DFT results

formula & system & functional & kinetic energy of the SiI along the normal (at 60.8 fs) [eV] & kinetic energy of the SiI along the normal (at 70.02 fs) [eV] & kinetic energy of the SiI along the normal (at 79.38 fs) [eV] \\
\hline
(2×1)-reconstructed Si(100) surface with one H per dimer atom, of which 0.8 per nm² are then replaced with I & recoil ejection of SiI from the surface, one run with SiI recoiling as a unit at an initial 33.0 eV along the outward normal, bound to the surface by 3 Si–Si bonds, its Si starting 2.29 Å below the uppermost atom, 1.18 nm² supercell at 0 K & r2SCAN molecular dynamics & 23.75 & 23.06 & 22.59 \\